## CuAu-ordered CuGaS2 (space group No. 115)
r2SCAN results
formation energy: -0.7 eV per atom

## MgSiTeO6 (space group P-31c)
HSE06 results
formation energy: -2.0 eV per atom

## Ag8MnSn3Te4S8 (space group No. 42)
r2SCAN+rVV10 results
formation energy: -0.2 eV per atom

## α-ThSi2-type LaSi2
r2SCAN results
formation energy: -0.7 eV per atom
experiment: formation enthalpy = -44.4 kcal/mol (298 K)

## sodium lithium tungsten oxide Na3LiWO5 (space group No. 2)
r2SCAN results
formation energy: -2.2 eV per atom

## scandium bismuth sulfide Sc4BiS2 (space group No. 62)
r2SCAN+rVV10 results
formation energy: -1.5 eV per atom

## lithium bismuth oxide Li6Bi2O7 (space group No. 14)
r2SCAN results
formation energy: -1.7 eV per atom

## LuCo2 intermetallic (space group No. 194)
r2SCAN results
formation energy: -0.2 eV per atom

## zinc indium vanadium oxide Zn7In16VO32 (space group No. 215)
r2SCANh results
formation energy: -1.8 eV per atom

## ErAsSe (space group No. 62)
r2SCAN results
formation energy: -1.6 eV per atom

## Sc3Mg2Pd3 intermetallic (space group No. 193)
r2SCAN results
formation energy: -0.7 eV per atom

## lead magnesium mercury oxide PbMg8Hg7O16 (space group No. 12)
B3LYP results
formation energy: -1.6 eV per atom

## Cu2HgGeSe3S (space group No. 8)
r2SCAN results
formation energy: -0.3 eV per atom

## antiperovskite La3InN (space group No. 221)
r2SCAN+rVV10 results
formation energy: -1.1 eV per atom

## monoclinic Y2O3
r2SCAN+rVV10 results
formation energy: -3.9 eV per atom
experiment: Y2O3 (Ia-3): formation enthalpy = -1905.3 kJ/mol (298 K)

## Nb5N6 (space group P63/mcm)
PBEsol results
formation energy: -1.3 eV per atom